Relaxed structures from a DFT study of an O vacancy near the interface of amorphous SiO2 on β-Ga2O3(-201)

They can include metastable forms and reference structures, such as a clean host or a free molecule. Learned potentials proposed many of the starting structures, and made any amorphous part.

A reaction's end (Ga60H2O155Si33), relaxed in r2SCAN under constraints:
250
Lattice="10.5862 0 0 0.3246 10.5813 0 0 0 27.0751" pbc="T T T"
Ga 4.094 6.827 0.304
Ga 7.988 0.585 0.384
Ga 10.255 2.882 0.659
Ga 1.756 4.752 0.705
O 3.509 5.155 0.847
O 9.775 1.099 0.851
O 5.817 7.166 0.905
O 8.042 9.384 0.899
O 1.418 3.016 1.131
O 8.969 6.538 1.065
O 2.068 0.32 1.22
Ga 6.369 8.831 1.335
O 10.767 8.876 1.272
O 6.93 1.632 1.417
O 3.026 7.987 1.387
O 4.106 2.37 1.486
O 6.285 4.467 1.467
O 5.125 10.102 1.525
O 9.057 3.857 1.581
O 0.827 5.965 1.705
Ga 4.55 4.078 2.229
Ga 0.144 0.063 2.288
Ga 7.431 3.227 2.318
Ga 6.573 6.096 2.337
Ga 9.03 8.437 2.27
Ga 5.306 1.202 2.352
Ga 2.466 2.08 2.417
Ga 1.476 7.532 2.444
Ga 3.517 9.596 2.424
Ga 9.684 5.449 2.555
O 7.195 7.982 2.981
O 0.782 1.505 3.324
O 1.7 9.298 3.337
O 9.517 10.033 3.267
O 2.967 3.668 3.411
O 5.071 5.666 3.398
O 10.033 7.27 3.428
O 3.475 0.729 3.466
O 5.77 2.863 3.466
O 7.943 5.299 3.458
O 6.358 0.079 3.638
O 8.524 2.256 3.656
O 10.705 4.359 3.748
O 4.532 8.52 3.678
O 2.312 6.521 3.808
Ga 8.025 0.583 4.177
Ga 10.218 2.659 4.214
Ga 1.831 4.803 4.251
Ga 4.039 6.857 4.282
Ga 6.188 9.026 4.268
Ga 1.523 9.402 5.234
Ga 3.383 0.92 5.314
Ga 5.566 3.067 5.277
Ga 7.753 5.199 5.301
Ga 9.915 7.303 5.296
O 3.198 9.816 5.847
O 5.071 1.387 5.864
O 7.262 3.527 5.866
O 9.439 5.635 5.906
O 1.005 7.753 5.871
O 0.029 0.01 6.024
O 6.567 6.39 6.041
O 8.707 8.488 6.009
O 7.871 0.686 6.054
O 2.223 2.132 6.078
O 10.066 2.777 6.082
O 4.402 4.248 6.079
O 1.639 4.91 6.116
O 3.841 7.017 6.123
O 6.005 9.138 6.089
Ga 6.072 0.341 7.116
Ga 0.665 1.543 7.094
Ga 8.278 2.424 7.082
Ga 2.861 3.657 7.123
Ga 10.48 4.535 7.119
Ga 5.024 5.772 7.117
Ga 2.046 6.651 7.101
Ga 7.184 7.898 7.111
Ga 4.217 8.775 7.124
Ga 9.369 10.021 7.053
O 9.465 1.171 8.12
O 6.733 1.864 8.137
O 8.934 3.927 8.141
O 3.227 5.407 8.127
O 5.449 7.53 8.121
O 2.659 8.178 8.108
O 7.598 9.647 8.091
O 4.825 10.339 8.086
O 1.067 3.299 8.162
O 0.488 6.08 8.175
O 1.681 0.475 8.312
O 6.063 4.691 8.319
O 10.373 8.942 8.294
O 3.889 2.602 8.36
O 8.209 6.809 8.354
Ga 1.499 9.379 8.839
Ga 3.361 0.933 8.945
Ga 7.752 5.099 8.874
Ga 9.895 7.281 8.896
Ga 5.565 3.034 8.971
Ga 7.383 9.802 9.94
Ga 9.296 1.315 9.982
Ga 0.904 3.412 10.038
Ga 3.028 5.546 9.982
Ga 5.266 7.622 9.987
O 4.743 5.935 10.456
O 6.971 8.112 10.542
O 9.082 10.207 10.521
O 5.881 0.405 10.625
O 0.386 1.748 10.589
O 2.576 3.882 10.609
O 4.128 8.9 10.574
O 7.629 5.134 10.739
O 1.31 9.421 10.67
O 3.135 1.149 10.76
O 5.481 3.207 10.834
O 1.908 6.782 10.788
O 9.678 7.418 10.795
O 8.16 2.416 10.941
O 10.31 4.578 10.931
Ga 7.864 6.83 11.566
Ga 10.28 9.201 11.587
Ga 2.708 8.354 11.728
Ga 6.489 1.777 11.827
Ga 5.652 4.871 11.815
Ga 0.384 6.175 11.774
Ga 4.631 10.399 11.783
Ga 1.45 0.726 11.911
Ga 8.727 3.96 11.91
Ga 3.55 2.786 11.961
O 6.286 6.444 12.535
H 8.359 9.463 12.635
O 2.896 10.011 12.635
O 10.349 0.14 12.68
O 4.782 1.538 12.739
O 1.941 2.303 12.92
O 4.149 4.385 12.864
O 9.004 5.979 12.905
O 0.524 7.909 12.867
O 1.414 5.184 13.018
O 3.695 7.322 12.956
H 8.546 8.83 13.011
O 6.996 3.763 13.129
O 5.622 9.508 13.103
O 7.397 0.886 13.194
O 9.696 2.997 13.299
Ga 9.113 1.23 13.438
Ga 3.121 5.748 13.564
Ga 0.838 3.546 13.695
Ga 5.602 7.785 13.695
O 7.437 7.734 14.327
Ga 5.348 0.418 14.45
Si 8.446 6.527 14.426
Si 0.525 7.898 14.508
Si 7.008 3.884 14.784
O 1.675 6.887 15.026
O 0.865 9.395 14.982
O 9.785 7.19 15.109
O 7.917 5.176 15.174
O 4.864 7.318 15.326
O 0.766 4.191 15.417
O 9.326 0.569 15.474
O 7.631 2.542 15.491
O 5.526 4.036 15.457
O 3.168 5.206 15.637
Si 1.524 5.507 15.912
Si 0.526 10.515 16.077
O 1.213 1.184 16.259
Si 8.129 1.313 16.395
O 3.268 2.838 16.386
Si 4.212 4.143 16.374
Si 4.871 8.062 16.712
O 3.892 9.382 16.832
O 7.009 0.346 17.017
O 6.398 8.504 17.121
Si 2.175 2.051 17.274
O 0.964 5.944 17.337
O 0.415 9.701 17.45
O 9.015 1.8 17.644
O 4.522 4.592 17.908
O 4.269 7.153 17.943
Si 6.779 9.769 18.036
O 3.085 1.101 18.184
O 8.08 4.147 18.18
O 1.338 2.984 18.31
Si 3.823 10.139 18.271
Si 10.778 6.296 18.716
O 9.157 6.427 18.674
Si 8.497 2.739 18.843
Si 4.885 5.934 18.786
O 6.487 6.157 18.812
O 5.372 10.125 18.824
Si 0.966 9.274 18.922
Si 7.909 5.48 19.089
O 7.978 9.447 19.089
O 2.554 9.521 19.107
O 0.746 7.71 19.214
O 7.151 2.137 19.523
Si 0.663 3.487 19.708
O 0.583 5.102 19.72
O 9.755 2.869 19.84
O 10.533 10.11 19.878
O 4.304 5.918 20.303
Si 8.995 9.764 20.316
O 7.927 4.998 20.634
Si 6.96 1.549 21.034
O 1.442 3.083 21.041
O 8.084 0.413 21.162
O 5.486 0.919 21.245
O 9.124 8.517 21.341
O 3.326 10.295 21.718
Si 4.403 5.609 21.913
O 7.342 2.748 22.043
Si 7.315 4.367 22
O 5.749 4.739 22.129
Si 4.154 0.825 22.159
O 3.553 2.304 22.21
Si 2.352 3.353 22.344
O 3.048 4.811 22.335
O 0.907 8.783 22.552
Si 9.849 8.64 22.792
Si 2.179 9.787 22.817
O 4.53 6.889 22.907
O 8.273 4.919 23.168
O 1.196 0.594 23.289
O 9.302 9.995 23.511
O 9.343 7.334 23.61
O 4.6 0.494 23.677
O 1.466 3.107 23.708
O 3.083 9.201 24.017
Si 8.274 6.212 24.141
O 6.736 6.634 24.25
Si 0.929 1.727 24.387
Si 5.224 7.175 24.382
Si 4.425 9.895 24.646
O 9.937 1.602 24.744
O 5.537 8.752 24.674
Si 9.01 0.241 24.9
O 8.709 5.782 25.62
O 4.278 6.659 25.573
O 7.686 0.721 25.661
O 1.68 1.422 25.807
O 9.934 9.697 25.923
O 4.09 10.479 26.119
O 0.233 7.218 26.314
O 1.812 9.364 26.325
Si 2.264 0.162 26.665
O 10.708 4.622 26.72
Si 0.38 8.769 26.698
Si 9.786 6.03 26.777

A reaction's end (Ga60H2O155Si33), relaxed in r2SCAN:
250
Lattice="10.5862 0 0 0.3246 10.5813 0 0 0 27.0751" pbc="T T T"
Ga 4.101 6.834 0.308
Ga 7.997 0.598 0.381
Ga 10.264 2.895 0.663
Ga 1.766 4.762 0.705
O 9.785 1.111 0.843
O 3.518 5.163 0.849
O 5.825 7.177 0.901
O 8.05 9.396 0.889
O 1.429 3.027 1.132
O 8.977 6.552 1.061
O 2.078 0.332 1.216
Ga 6.376 8.843 1.328
O 10.775 8.891 1.264
O 6.939 1.647 1.41
O 3.03 7.999 1.381
O 4.115 2.381 1.484
O 6.294 4.479 1.465
O 5.131 10.113 1.518
O 9.065 3.872 1.577
O 0.83 5.98 1.692
Ga 4.56 4.088 2.23
Ga 0.151 0.075 2.288
Ga 5.316 1.212 2.346
Ga 7.44 3.24 2.316
Ga 6.58 6.108 2.336
Ga 9.037 8.45 2.262
Ga 2.476 2.092 2.417
Ga 1.48 7.543 2.442
Ga 3.524 9.606 2.421
Ga 9.691 5.462 2.554
O 7.202 7.994 2.973
O 0.788 1.519 3.323
O 1.704 9.311 3.332
O 9.521 10.046 3.259
O 2.979 3.675 3.414
O 5.076 5.678 3.395
O 10.042 7.284 3.419
O 3.483 0.739 3.462
O 5.781 2.874 3.462
O 7.95 5.311 3.457
O 6.366 0.091 3.629
O 8.535 2.269 3.652
O 10.718 4.37 3.74
O 4.539 8.529 3.67
O 2.32 6.527 3.796
Ga 8.033 0.597 4.174
Ga 10.226 2.673 4.219
Ga 1.842 4.812 4.252
Ga 4.044 6.869 4.279
Ga 6.196 9.037 4.261
Ga 1.52 9.418 5.232
Ga 3.388 0.931 5.309
Ga 5.579 3.078 5.273
Ga 7.759 5.217 5.303
Ga 9.918 7.318 5.288
O 3.197 9.828 5.838
O 5.075 1.401 5.858
O 7.27 3.545 5.866
O 9.449 5.646 5.893
O 1.011 7.763 5.855
O 0.028 0.034 6.01
O 7.874 0.71 6.048
O 6.561 6.407 6.023
O 8.703 8.506 5.984
O 2.23 2.135 6.086
O 10.073 2.803 6.088
O 4.418 4.256 6.082
O 1.66 4.911 6.113
O 3.833 7.027 6.118
O 5.999 9.153 6.078
Ga 9.366 10.039 7.04
Ga 6.074 0.356 7.107
Ga 0.667 1.551 7.1
Ga 8.28 2.455 7.095
Ga 2.872 3.666 7.12
Ga 10.482 4.543 7.119
Ga 5.036 5.783 7.112
Ga 2.056 6.666 7.097
Ga 7.181 7.916 7.096
Ga 4.202 8.79 7.12
O 9.47 1.2 8.112
O 6.735 1.88 8.138
O 3.257 5.416 8.129
O 0.508 6.08 8.139
O 5.433 7.543 8.102
O 2.642 8.203 8.11
O 7.595 9.668 8.067
O 4.824 10.35 8.078
O 1.078 3.305 8.167
O 8.927 3.962 8.163
O 1.674 0.476 8.327
O 6.074 4.719 8.342
O 8.211 6.818 8.313
O 10.369 8.95 8.259
O 3.896 2.615 8.368
Ga 9.905 7.278 8.839
Ga 3.361 0.941 8.939
Ga 7.754 5.142 8.936
Ga 1.47 9.387 8.88
Ga 5.573 3.055 8.975
Ga 7.374 9.829 9.92
Ga 9.297 1.333 9.975
Ga 0.93 3.4 10.039
Ga 3.102 5.531 9.981
Ga 5.254 7.656 9.959
O 4.793 5.972 10.507
O 6.961 8.126 10.464
O 9.066 10.24 10.48
O 5.857 0.426 10.599
O 0.386 1.746 10.597
O 2.601 3.885 10.619
O 4.094 8.905 10.579
O 1.966 6.766 10.748
O 9.762 7.301 10.701
O 1.204 9.41 10.71
O 3.131 1.156 10.756
O 5.51 3.247 10.844
O 7.631 5.234 10.814
O 10.329 4.549 10.938
O 8.171 2.442 10.958
Ga 7.955 7.053 11.642
Ga 0.44 6.165 11.688
Ga 2.616 8.381 11.697
Ga 10.092 9.159 11.682
Ga 6.483 1.789 11.781
Ga 5.756 4.943 11.843
Ga 4.606 10.416 11.762
Ga 1.412 0.706 11.908
Ga 8.732 4.008 11.912
Ga 3.569 2.8 11.961
H 8.674 8.577 12.449
O 6.367 6.547 12.643
O 2.888 10.014 12.63
O 10.317 0.133 12.706
O 4.79 1.543 12.735
O 1.947 2.299 12.912
O 4.204 4.412 12.861
O 3.631 7.323 12.937
O 0.639 7.862 12.851
O 1.412 5.168 12.994
O 9.012 5.989 12.959
O 5.646 9.507 13.057
O 7.357 0.918 13.195
O 7.018 3.82 13.166
O 9.683 3.01 13.309
Ga 9.082 1.244 13.397
Ga 3.104 5.716 13.526
Ga 5.376 7.81 13.589
Ga 0.836 3.533 13.679
Ga 5.491 0.433 14.386
Si 8.555 6.459 14.473
Si 0.61 7.878 14.48
O 7.468 7.692 14.593
Si 7.05 3.879 14.814
O 1.741 6.856 15.028
O 0.926 9.375 14.975
O 9.862 7.193 15.123
O 7.987 5.151 15.244
O 4.872 7.363 15.301
O 0.805 4.182 15.408
O 9.353 0.533 15.496
O 7.676 2.528 15.499
O 5.578 4.034 15.507
H 7.38 8.069 15.489
O 3.213 5.183 15.668
Si 1.573 5.483 15.922
Si 0.563 10.489 16.07
O 1.251 1.156 16.28
Si 8.178 1.303 16.407
O 3.316 2.813 16.418
Si 4.25 4.125 16.404
Si 4.868 8.085 16.696
O 3.9 9.401 16.834
O 7.047 0.351 17.043
O 6.432 8.529 17.051
Si 2.205 2.033 17.292
O 1 5.931 17.341
O 0.447 9.662 17.439
O 9.057 1.798 17.657
O 4.551 4.593 17.936
O 4.316 7.164 17.93
Si 6.807 9.769 18.038
O 3.111 1.095 18.226
O 8.106 4.143 18.183
O 1.356 2.972 18.312
Si 3.836 10.132 18.289
Si 0.225 6.28 18.717
O 9.188 6.418 18.663
Si 8.524 2.736 18.849
Si 4.923 5.944 18.789
O 6.527 6.174 18.794
O 5.393 10.078 18.823
Si 0.983 9.254 18.92
Si 7.939 5.477 19.088
O 7.994 9.406 19.084
O 2.572 9.5 19.114
O 0.773 7.692 19.225
O 7.17 2.137 19.516
Si 0.687 3.474 19.714
O 0.607 5.089 19.725
O 9.776 2.866 19.855
O 10.544 10.097 19.862
O 4.345 5.952 20.304
Si 9.01 9.748 20.312
O 7.942 5.001 20.632
Si 6.974 1.55 21.027
O 1.474 3.066 21.039
O 8.089 0.403 21.141
O 5.496 0.926 21.229
O 9.143 8.511 21.342
O 3.34 10.307 21.714
Si 4.426 5.619 21.914
O 7.361 2.747 22.035
Si 7.332 4.367 22.001
O 5.766 4.739 22.125
Si 4.173 0.829 22.16
O 3.582 2.312 22.231
Si 2.375 3.356 22.346
O 3.067 4.818 22.313
O 0.922 8.794 22.553
Si 9.864 8.645 22.797
Si 2.195 9.797 22.818
O 4.549 6.893 22.912
O 8.29 4.923 23.166
O 1.218 0.606 23.289
O 9.31 10.004 23.502
O 9.357 7.339 23.611
O 4.636 0.481 23.667
O 1.48 3.12 23.704
O 3.104 9.206 24.01
Si 8.29 6.215 24.145
O 6.75 6.635 24.248
Si 0.941 1.74 24.386
Si 5.239 7.175 24.392
Si 4.443 9.898 24.647
O 9.946 1.612 24.727
O 5.55 8.751 24.691
Si 9.021 0.252 24.893
O 8.725 5.786 25.621
O 4.289 6.654 25.575
O 7.698 0.732 25.654
O 1.687 1.438 25.806
O 9.948 9.706 25.91
O 4.099 10.499 26.109
O 0.244 7.229 26.307
O 1.823 9.377 26.316
Si 2.273 0.176 26.662
O 10.72 4.63 26.716
Si 0.392 8.781 26.693
Si 9.801 6.04 26.78

A reaction's end (Ga60H2O155Si33), relaxed in r2SCAN:
250
Lattice="10.5862 0 0 0.3246 10.5813 0 0 0 27.0751" pbc="T T T"
Ga 4.102 6.839 0.283
Ga 7.999 0.596 0.365
Ga 10.263 2.894 0.63
Ga 1.765 4.762 0.68
O 9.786 1.111 0.833
O 3.518 5.166 0.826
O 5.825 7.175 0.887
O 8.052 9.394 0.877
O 8.981 6.555 1.048
O 1.424 3.029 1.112
O 2.077 0.33 1.212
Ga 6.38 8.84 1.311
O 10.776 8.888 1.252
O 6.939 1.641 1.398
O 6.292 4.477 1.446
O 3.038 7.998 1.368
O 4.113 2.377 1.464
O 5.136 10.109 1.511
O 9.066 3.868 1.557
O 0.837 5.976 1.68
Ga 4.557 4.087 2.204
Ga 9.041 8.444 2.246
Ga 0.155 0.072 2.266
Ga 5.315 1.21 2.329
Ga 7.44 3.237 2.292
Ga 6.579 6.106 2.316
Ga 2.475 2.089 2.396
Ga 1.487 7.541 2.421
Ga 3.529 9.603 2.408
Ga 9.694 5.46 2.53
O 7.205 7.992 2.961
O 9.527 10.041 3.243
O 0.794 1.513 3.303
O 1.713 9.304 3.318
O 3.49 0.737 3.448
O 5.778 2.87 3.441
O 2.978 3.676 3.389
O 7.952 5.31 3.433
O 5.08 5.673 3.382
O 10.044 7.279 3.408
O 6.365 0.09 3.619
O 8.532 2.268 3.633
O 10.716 4.372 3.722
O 4.542 8.529 3.664
O 2.322 6.53 3.785
Ga 8.036 0.592 4.145
Ga 10.229 2.671 4.181
Ga 1.842 4.812 4.227
Ga 6.2 9.034 4.248
Ga 4.048 6.866 4.263
Ga 5.574 3.076 5.248
Ga 1.54 9.402 5.212
Ga 3.406 0.92 5.294
Ga 7.757 5.215 5.273
Ga 9.926 7.306 5.274
O 7.269 3.541 5.838
O 1.016 7.756 5.85
O 3.211 9.821 5.834
O 5.088 1.398 5.855
O 9.444 5.639 5.883
O 0.046 0.014 5.988
O 7.886 0.693 6.022
O 10.087 2.785 6.048
O 6.57 6.406 6.014
O 8.715 8.495 5.981
O 2.244 2.129 6.054
O 4.41 4.251 6.056
O 1.653 4.911 6.09
O 3.841 7.028 6.106
O 6.012 9.153 6.07
Ga 8.297 2.43 7.024
Ga 9.386 10.018 7.015
Ga 6.086 0.342 7.098
Ga 0.694 1.534 7.057
Ga 2.873 3.655 7.1
Ga 10.498 4.534 7.087
Ga 5.027 5.784 7.088
Ga 2.053 6.661 7.087
Ga 7.187 7.916 7.09
Ga 4.216 8.787 7.119
O 9.493 1.18 8.051
O 6.774 1.862 8.125
O 1.089 3.297 8.129
O 8.948 3.916 8.116
O 3.239 5.404 8.1
O 0.498 6.081 8.138
O 5.449 7.543 8.101
O 2.662 8.188 8.112
O 7.607 9.663 8.072
O 4.84 10.344 8.085
O 1.69 0.467 8.307
O 3.898 2.592 8.348
O 6.074 4.698 8.271
O 8.222 6.821 8.309
O 10.39 8.947 8.262
Ga 7.765 5.113 8.81
Ga 5.582 3.036 8.913
Ga 9.91 7.286 8.862
Ga 1.496 9.381 8.875
Ga 3.371 0.923 8.962
Ga 9.349 1.31 9.882
Ga 7.386 9.847 9.93
Ga 0.941 3.41 10.004
Ga 3.062 5.534 9.953
Ga 5.261 7.654 9.966
O 4.77 5.944 10.415
O 6.982 8.131 10.491
O 9.104 10.239 10.451
O 0.402 1.758 10.559
O 2.61 3.872 10.592
O 4.151 8.912 10.633
O 5.878 0.416 10.664
O 7.662 5.145 10.676
O 1.958 6.783 10.746
O 9.707 7.377 10.744
O 1.266 9.421 10.711
O 3.103 1.131 10.768
O 5.583 3.222 10.765
O 10.358 4.61 10.849
O 8.336 2.34 11.112
Ga 7.885 6.867 11.501
Ga 0.44 6.189 11.708
Ga 2.683 8.362 11.72
Ga 10.159 9.194 11.684
Ga 5.643 4.848 11.758
Ga 1.479 0.671 11.881
Ga 6.386 1.835 11.882
Ga 8.781 4.091 11.854
Ga 4.669 10.429 11.924
Ga 3.492 2.765 11.996
O 6.306 6.391 12.486
O 10.387 0.189 12.662
O 4.736 1.569 12.74
H 8.751 8.953 12.658
O 2.944 9.982 12.675
Ga 9.12 1.445 12.825
O 4.144 4.38 12.826
O 8.992 5.951 12.839
O 0.63 7.87 12.841
O 1.895 2.286 12.918
O 7.467 0.806 13.045
O 1.398 5.161 12.994
O 3.668 7.267 12.951
O 5.788 9.335 13.033
O 6.952 3.667 13.089
O 9.676 3.135 13.274
Ga 3.081 5.691 13.571
Ga 5.449 7.619 13.631
Ga 0.831 3.539 13.72
Ga 7.441 9.665 13.805
O 7.392 7.655 14.26
Si 8.452 6.466 14.36
Si 0.546 7.878 14.481
Si 6.994 3.797 14.748
O 1.672 6.852 15.034
O 9.769 7.173 15.023
O 0.869 9.368 14.965
O 7.892 5.127 15.09
O 4.86 7.336 15.34
H 7.619 9.963 15.266
O 7.617 2.456 15.428
O 5.524 3.987 15.446
O 0.767 4.185 15.436
O 3.175 5.171 15.629
O 9.346 0.465 15.658
Si 1.533 5.49 15.942
Si 0.539 10.455 16.116
O 1.253 1.113 16.323
Si 8.132 1.273 16.405
O 3.282 2.815 16.441
Si 4.226 4.117 16.383
Si 4.897 8.105 16.715
O 3.946 9.444 16.84
O 6.89 0.484 17.106
O 6.425 8.557 17.103
Si 2.187 2.011 17.322
O 0.985 5.947 17.364
O 0.534 9.554 17.449
O 8.967 1.844 17.663
O 4.557 4.625 17.893
O 4.291 7.19 17.937
Si 6.781 9.811 18.058
O 8.075 4.201 18.176
O 3.108 1.097 18.265
O 1.33 2.954 18.333
Si 3.852 10.134 18.318
O 9.19 6.453 18.702
Si 8.461 2.785 18.846
Si 4.91 5.967 18.775
O 6.509 6.218 18.812
Si 0.222 6.287 18.758
O 5.386 10.083 18.895
Si 1.028 9.22 18.951
Si 7.922 5.523 19.098
O 8.023 9.476 19.055
O 2.612 9.473 19.15
O 0.807 7.668 19.306
O 7.108 2.226 19.552
Si 0.646 3.462 19.724
O 0.596 5.076 19.741
O 9.723 2.89 19.851
O 10.583 10.105 19.852
O 4.324 5.935 20.288
Si 9.035 9.799 20.283
O 7.922 5.025 20.637
Si 6.981 1.583 21.043
O 8.135 0.47 21.105
O 1.419 3.053 21.061
O 5.527 0.916 21.279
O 9.133 8.56 21.324
O 3.346 10.317 21.721
Si 4.409 5.62 21.897
Si 7.321 4.385 22.004
O 7.362 2.766 22.072
O 5.752 4.749 22.132
Si 4.173 0.847 22.162
O 3.578 2.329 22.182
Si 2.362 3.36 22.331
O 3.047 4.825 22.3
O 0.916 8.811 22.543
Si 9.855 8.677 22.775
Si 2.191 9.809 22.81
O 4.53 6.902 22.89
O 8.287 4.949 23.161
O 1.208 0.616 23.285
O 9.312 10.038 23.488
O 9.342 7.375 23.596
O 4.589 0.533 23.694
O 1.501 3.125 23.715
O 3.088 9.218 24.013
Si 8.281 6.245 24.126
O 6.74 6.655 24.235
Si 0.951 1.748 24.385
Si 5.228 7.195 24.36
O 5.545 8.773 24.647
Si 4.43 9.912 24.64
O 9.959 1.628 24.748
Si 9.024 0.27 24.884
O 7.699 0.747 25.645
O 8.715 5.814 25.606
O 4.283 6.681 25.554
O 1.703 1.438 25.803
O 9.94 9.71 25.899
O 4.103 10.478 26.123
O 0.247 7.232 26.295
O 1.818 9.381 26.312
Si 2.276 0.173 26.656
O 10.715 4.637 26.696
Si 0.387 8.785 26.676
Si 9.797 6.047 26.757
